{"formula": "Sr2Zr3O8", "sg": "C2/m, monoclinic", "xc": "SevenNet-0+D3(BJ) (machine-learned potential)", "remark": "without LO-TO splitting", "maximum zone-center phonon frequency (no LO-TO splitting) [1/cm]": 611}
{"formula": "ZrPd8", "sg": "I4/mmm, tetragonal", "xc": "GFN1-xTB (tight binding)", "remark": "without LO-TO splitting", "maximum zone-center phonon frequency (no LO-TO splitting) [1/cm]": 170}
{"formula": "Hf2TaSi2Ge", "sg": "Cmmm", "xc": "PBEsol", "remark": "without LO-TO splitting", "maximum zone-center phonon frequency (no LO-TO splitting) [1/cm]": 356}
{"formula": "NaScAsH", "sg": "P63mc, hexagonal", "xc": "PBEsol", "remark": "without LO-TO splitting", "maximum zone-center phonon frequency (no LO-TO splitting) [1/cm]": 1129}
{"formula": "Ca8Pd", "sg": "Fm-3m, cubic", "xc": "HSE06", "remark": "without LO-TO splitting", "maximum zone-center phonon frequency (no LO-TO splitting) [1/cm]": 196}
{"formula": "Hf3Si3N8", "sg": "C2, monoclinic", "xc": "PET-MAD-S 1.6+D3(BJ) (machine-learned potential)", "remark": "without LO-TO splitting", "maximum zone-center phonon frequency (no LO-TO splitting) [1/cm]": 949}
{"formula": "HfTa2TiO8", "sg": "P2/m, monoclinic", "xc": "MACE-MPA-0 (machine-learned potential)", "remark": "without LO-TO splitting", "maximum zone-center phonon frequency (no LO-TO splitting) [1/cm]": 662}
{"formula": "Co2Pt2NiAl", "sg": "C2/m", "xc": "PET-OMat-S (machine-learned potential)", "remark": "without LO-TO splitting", "maximum zone-center phonon frequency (no LO-TO splitting) [1/cm]": 338}
{"formula": "Ta3NbN4", "sg": "Imm2, orthorhombic", "xc": "PET-OMat-S (machine-learned potential)", "remark": "without LO-TO splitting", "maximum zone-center phonon frequency (no LO-TO splitting) [1/cm]": 619}
{"formula": "Ta2NbSiC4", "sg": "P3m1, trigonal", "xc": "PBEsol", "remark": "without LO-TO splitting", "maximum zone-center phonon frequency (no LO-TO splitting) [1/cm]": 717}
{"formula": "YHg2Al2", "sg": "I4/mmm", "xc": "HSE06", "remark": "without LO-TO splitting", "maximum zone-center phonon frequency (no LO-TO splitting) [1/cm]": 277}
{"formula": "AuCu7", "sg": "Fm-3m, cubic", "xc": "EAM (force field)", "remark": "without LO-TO splitting", "maximum zone-center phonon frequency (no LO-TO splitting) [1/cm]": 248}
{"formula": "FeCu3Ni3", "sg": "I4mm, tetragonal", "xc": "EAM (force field)", "remark": "without LO-TO splitting", "maximum zone-center phonon frequency (no LO-TO splitting) [1/cm]": 298}
{"formula": "Ni7Pd9", "sg": "I4/mmm, tetragonal", "xc": "PBEsol", "remark": "doubtful; without LO-TO splitting", "maximum zone-center phonon frequency (no LO-TO splitting) [1/cm]": 253}
{"formula": "Be2Hf", "sg": "P6/mmm, hexagonal", "case": "+2.25% uniaxial strain along [11-20]", "xc": "PET-MAD-S 1.6 (machine-learned potential)", "remark": "without LO-TO splitting", "maximum zone-center phonon frequency (no LO-TO splitting) [1/cm]": 588}
{"formula": "SrCaSnPbTe4", "sg": "P2/m, monoclinic", "xc": "PET-MAD-S 1.6 (machine-learned potential)", "remark": "without LO-TO splitting", "maximum zone-center phonon frequency (no LO-TO splitting) [1/cm]": 164}
{"formula": "TiCo6Pt5", "sg": "Cmmm, orthorhombic", "xc": "PBEsol", "remark": "without LO-TO splitting", "maximum zone-center phonon frequency (no LO-TO splitting) [1/cm]": 263}
{"formula": "K2MgGeS4", "sg": "I-42m", "xc": "r2SCAN", "remark": "without LO-TO splitting", "maximum zone-center phonon frequency (no LO-TO splitting) [1/cm]": 404}
{"formula": "Sc5AsS4", "sg": "Immm, orthorhombic", "xc": "MACE-MPA-0 (machine-learned potential)", "remark": "without LO-TO splitting", "maximum zone-center phonon frequency (no LO-TO splitting) [1/cm]": 287}
{"formula": "Fe2Al3", "sg": "P-3m1", "xc": "PBEsol", "remark": "not the ground state; without LO-TO splitting", "maximum zone-center phonon frequency (no LO-TO splitting) [1/cm]": 406}
{"formula": "TaW6Cu", "sg": "P4/mmm", "xc": "EAM (force field)", "remark": "without LO-TO splitting", "maximum zone-center phonon frequency (no LO-TO splitting) [1/cm]": 229}
{"formula": "SrCaY2O8", "sg": "Cm, monoclinic", "xc": "MACE-MPA-0 (machine-learned potential)", "remark": "without LO-TO splitting", "maximum zone-center phonon frequency (no LO-TO splitting) [1/cm]": 915}
{"formula": "Zr3C2N", "sg": "Immm, orthorhombic", "xc": "PET-OMAD-S (machine-learned potential)", "remark": "without LO-TO splitting", "maximum zone-center phonon frequency (no LO-TO splitting) [1/cm]": 608}
{"formula": "GdScGa", "sg": "I4/mmm", "xc": "PET-OMat-S (machine-learned potential)", "remark": "without LO-TO splitting", "maximum zone-center phonon frequency (no LO-TO splitting) [1/cm]": 252}
{"formula": "Sr6SnO8", "sg": "Fm-3m", "xc": "SevenNet-0 (machine-learned potential)", "remark": "without LO-TO splitting", "maximum zone-center phonon frequency (no LO-TO splitting) [1/cm]": 471}
{"formula": "WCo4Al3", "sg": "I4/mmm, tetragonal", "xc": "PBEsol", "remark": "without LO-TO splitting", "maximum zone-center phonon frequency (no LO-TO splitting) [1/cm]": 387}
{"formula": "HfZr3CN2", "sg": "Imm2, orthorhombic", "xc": "PET-OMAD-S (machine-learned potential)", "remark": "without LO-TO splitting", "maximum zone-center phonon frequency (no LO-TO splitting) [1/cm]": 568}
{"formula": "MgLaNi2Sn2", "sg": "P-3m1, trigonal", "xc": "MACE-MPA-0 (machine-learned potential)", "remark": "without LO-TO splitting", "maximum zone-center phonon frequency (no LO-TO splitting) [1/cm]": 236}
{"formula": "β-UCdO4", "case": "+1.6% uniaxial strain along [001]", "xc": "PBEsol", "remark": "without LO-TO splitting", "maximum zone-center phonon frequency (no LO-TO splitting) [1/cm]": 707}
{"formula": "HfTiSi2C4", "sg": "P3m1, trigonal", "xc": "PET-OMat-S (machine-learned potential)", "remark": "without LO-TO splitting", "maximum zone-center phonon frequency (no LO-TO splitting) [1/cm]": 784}
{"formula": "CoAl5", "sg": "P-3m1", "xc": "PET-OMat-S (machine-learned potential)", "remark": "without LO-TO splitting", "maximum zone-center phonon frequency (no LO-TO splitting) [1/cm]": 349}
{"formula": "Na4IrS4", "sg": "C2/m, monoclinic", "xc": "r2SCAN", "remark": "not the ground state; without LO-TO splitting", "maximum zone-center phonon frequency (no LO-TO splitting) [1/cm]": 391}